1. NiRu2Mo3 (P-6m2): r²SCAN+rVV10 ΔEf 0.1 eV atom⁻¹